According to r2SCAN+D4, BiSbSTe$_2$ (space group R3m) has a ΔH$_f$ of -0.21 eV atom⁻¹. At the PET-OMAD-S (machine-learned potential) level, HgTe (space group F$\bar{4}$3m) shows a ΔH$_f$ of -0.13 eV atom⁻¹. When HgTe (F-43m) is measured, the formation enthalpy is -7.6 kcal/mol, or -0.165 eV/atom (298 K). According to DFT-PBEsol, Co$_2$IrTa (space group P4/mmm) has a ΔH$_f$ of -0.42 eV atom⁻¹. According to DFT-r2SCAN, ordered Sb$_2$S$_{1.5}$Se$_{1.5}$ (space group Pm) (remark: doubtful: it includes the strain energy of another functional's geometry) has a ΔH$_f$ of -0.30 eV atom⁻¹. According to DFT-PBEsol, ZrSi$_2$ (space group Cmcm) has a ΔH$_f$ of -0.76 eV atom⁻¹. Experimentally, it has a formation enthalpy of -162 kJ/mol, or -0.559 eV/atom. According to PET-MAD-S 1.6+D3(BJ) (machine-learned potential), SbAuS$_3$ (space group C2/c) has a ΔH$_f$ of -0.14 eV atom⁻¹. According to rev-vdW-DF2, ZnGeO$_2$ (space group Pnma) has a ΔH$_f$ of -1.17 eV atom⁻¹. According to revPBE+D3(BJ), CsCl-type RbBr has a ΔH$_f$ of -2.04 eV atom⁻¹. As measured, RbBr (B1, Fm-3m) has a formation enthalpy of -389.1 kJ/mol (298 K).